We ran HISS on interstitial H near the interface of SiO2 on Si(111) (9.0 Å into the Si from interface 2, bonded to 2 Si at charge +1, bonded to 1 Si at charge -1) (remark: one site in one model; a metastable level in HSE06; the same calculation in HSE06 missed its lab check) and found that its transition level above valence band of Si (+1/0) is 1.20 eV and its transition level above valence band of Si (0/-1) is 0.97 eV. We ran HSE06 on a Si vacancy near the interface of Si4O5N2 on Si(001) (3.4 Å into the Si from interface 1, at a site bonded to 4 Si) (remark: one site in one model; a nearby site is lower; a lower state of another sort isn't counted; a broken-symmetry spin state; this method missed its lab check) and found that its transition level above valence band of Si (+1/0) is 0.08 eV, its transition level below conduction band of Si (+1/0) is 1.04 eV, its transition level above valence band of amorphous Si4O5N2 (+1/0) is 2.59 eV, its transition level below conduction band of amorphous Si4O5N2 (+1/0) is 3.42 eV, its transition level above valence band of Si (0/-1) is 0.73 eV and its transition level below conduction band of Si (0/-1) is 0.40 eV. When a missing Si atom close to the Si2N2O/Si(001) heterointerface (2.1 Å into the Si from interface 2, at a site bonded to 4 Si) is calculated with HSE06 (remark: one site in one model; this method missed its lab check), the transition level above valence band of Si (+1/0) is 0.18 eV, the transition level below conduction band of Si (+1/0) is 0.95 eV, the transition level above valence band of amorphous Si2N2O (+1/0) is 1.96 eV and the transition level below conduction band of amorphous Si2N2O (+1/0) is 3.04 eV. When B on Si's site with added H near the interface of HfO2 on Si(001) (3.1 Å into the Si from interface 1, the upper (001) face of Si against HfO2) is calculated with TASK (remark: one site in one model; one charge is only metastable; the passivant doesn't stay bonded at the defect; its depth differs with its charge; the same calculation in HSE06 missed its lab check), the transition level above valence band of Si (0/-1) is 1.34 eV and the transition level above valence band of Si (0/-2) is 1.42 eV.